First-principles data

crystal  space group  case  method  remark  result
Si(CH3)4 + AlH3 → SiH(CH3)3 + AlH2(CH3) ligand-exchange transition state in the gas phase  -  on the singlet surface  ωB97X-D3(BJ)  -  distance between the Al and C atoms of the bond being made 2.04 Å; Mayer bond order of the forming Al-C bond 0.72
the aqueous conversion of [Ni(C3H2O4)2(H2O)2]²⁻ (octahedral, triplet, ligand bound by 4 carboxyl O) to [Ni(C3H2O4)2(H2O)3]²⁻ (octahedral, triplet, ligand bound by 3 carboxyl O)  -  balanced by liquid water; ligand, in any protonation state: malonate  r2SCAN-D4/SMD//B3LYP-D4 with no outer waters  not checked against measurements  ΔG⦵ at 25 °C 19.0 kJ/mol
In-substituted wurtzite GaN (8.33% cation-site substitution)  -  (0001)-oriented film at -1% biaxial strain, single Ga44In4N48 special quasirandom structure  LDA  not checked against measurements  longitudinal acoustic velocity along c (open circuit) 8.00 km s⁻¹
amorphous In-Zn mixed oxide with a molar In-to-Zn ratio of 1:2  -  In atom (bonded to 5 O; to 6 O without the defect; 2.56 Å from the defect) at an O vacancy (charge +2; the missing O was bonded to 2 In and 2 Zn; nearest metals In at 2.2 Å, Zn at 2.3 Å, Zn at 2.4 Å, In at 2.6 Å and Zn at 3.4 Å)  HSE06 on r2SCAN geometries  such values missed their lab check, which had only other elements; a learned potential made the glass; includes a lasting rearrangement of the glass  C_Q (e²qQ/h) of ¹¹⁵In -229 MHz
indium gallium zinc oxide (InGaZnO4)  P2/m, #10  gold replacing gallium (Au(Ga)), Ga and Zn ordered in rows, charge +1, spin 1/2, about Cs symmetry, nucleus: Zn with 4 O at 1.95 to 2.00 Å, 2.0 Å from the atom with the most spin, mean of 2 alike  r2SCAN on HSE06 geometries  -  site spin magnetisation (Voronoi-cell integration) 0.016 electrons
gaseous N2F2  -  name: difluorodiazene  B2GP-PLYP-D3(BJ)//ωB97X-D3(BJ)  -  vertical ionization energy 13.84 eV; adiabatic ionisation energy 12.58 eV
non-crystalline In–Ga–Zn oxide with [In]:[Ga]:[Zn] = 4:1:1  -  In atom (bonded to 6 O at 2.12 to 2.44 Å), quenched, defect-free, sample ID 4  LAK on r2SCAN geometries  such values missed their lab check, which had only other elements; a learned potential made the glass  C_Q (e²qQ/h) of ¹¹⁵In 268 MHz
gaseous GeMe(CF3)  -  name: methyl(trifluoromethyl)germanium  ωB97X-D3(BJ)  -  net Hirshfeld charge on the Ge atom 0.32 e; sum of Hirshfeld atomic charges over the CH3 ligand -0.10 e; sum of Hirshfeld atomic charges over the CF3 group -0.22 e
methylated amorphous SiO2 with 2.8 × 10¹⁴ Si-CH3/cm² and 1.4 × 10¹⁴ OH/cm² (SiOCH model)  -  reaction MeSH → SMe* + H* (by S-H scission, opening one of the surface's Si-O bonds; MeSH = methanethiol), at a gas pressure of 10 Pa, in a 1.45 nm² simulation cell  transition-state theory on rev-vdW-DF2//r2SCAN+rVV10  this method missed its lab check on sticking probabilities; one patch of a glass that a learned potential made; the product can fall back, so it assumes a further step that takes 1 s; the slab may have a lower form  log10(r_net / s⁻¹) per site at 150 °C, competing reactions neglected -13.4; log10(r_net / s⁻¹) per site at 250 °C, competing reactions neglected -13.4; log10(r_net / s⁻¹) per site at 350 °C, competing reactions neglected -13.3; log10(r_net / s⁻¹) per site at 450 °C, competing reactions neglected -13.2
initially bare AlN(10-10), after adsorbing 4.3 HF per nm²  -  0.93 nm² cell  r2SCAN+rVV10  -  average Bader charge on added F atoms coordinated to 1 Al -0.89 e; d_F-Al (avg.), added F bound to 1 Al 1.670 Å
Mo thermal ALD on Mo(321) with Mo(C6H6)2 as the precursor and HCOOH as the co-reactant  -  doses: 10 Pa for 2 s then 100 Pa for 10 s, with 5 s purges  a mean-field microkinetic model on RPBE//rev-vdW-DF2 (worse than guessing on published processes)  this model missed its lab check; every site acts as a step edge in the model; the precursor already loosens a ligand as it lands; the model has no sink for the precursor's carbon, so any that stays limits growth; saturation is unsure, as dense layers rebuild the surface; no growth of Mo, with solid C favoured; that may be false, as this functional puts deposition too far uphill; not yet steady  net number of Mo atoms deposited per unit area per cycle at 200 °C 0.0075 atoms/nm²
monolayer PtSe2 sliding on monolayer HfSe2 from the antiparallel AbC AcB to the antiparallel AbC BaC configuration  -  registry given bottom first, anions in caps, strained to a shared lattice constant a  rev-vdW-DF2  not checked against measurements; sensitive to the choice of valence shells  interlayer binding energy (in AbC AcB stacking) 19.82 meV/Å²; sliding barrier (out of AbC AcB stacking) 25.49 meV per unit cell; sliding barrier per area (out of AbC AcB stacking) 2.123 meV/Å²; sliding barrier (out of AbC BaC stacking) 8.80 meV per unit cell; peak interlayer shear stress (out of AbC AcB stacking) 423 MPa
C adatom on Ru(0001) precovered with 11.8 F atoms per nm²  -  in-plane cell area 1.02 nm²  rev-vdW-DF2  -  d_min(C–Ru), adsorbate C to surface Ru 1.90 Å
O vacancy near the interface of HfO2/SiO2 on Si(110)  -  1.2 Å into the amorphous SiO2 from interface 1, the upper (110) face of Si against SiO2, total charge 0, reaction: Si-Si + H2 → Si-H + H-Si  r2SCAN  one path at one site in one model; only H's modes are counted; not checked against measurements  change in forward barrier height due to zero-point energy, for hydrogen -0.041 eV; forward-barrier shift from zero-point motion with deuterium -0.029 eV; ΔZPE of the reverse barrier with hydrogen -0.100 eV; ZPE correction to the reverse activation energy (D) -0.071 eV; zero-point energy correction to the reaction energy, with hydrogen 0.059 eV; change in reaction energy due to zero-point energy, deuterated 0.042 eV
W2C  P-31m  Cu migration by the vacancy mechanism, on W's site, paired with a vacancy of W  HSE06 on r2SCAN geometries  not checked against measurements; a hybrid on so coarse a k-mesh is unreliable in a metal; activation energies built on it missed their lab check  activation energy for migration in the [001] direction 2.95 eV
the reaction SiCl3OCH(CH3)2* → SiCl2OCH(CH3)2* + Cl* on Si-terminated C54-TiSi2(111)  -  -  harmonic transition-state theory on RPBE//rev-vdW-DF2  -  base-10 logarithm of the per-site reverse rate constant in s⁻¹ at 300 °C and unit coverages 1.7; base-10 logarithm of the reactive sticking coefficient at 300 °C -16.3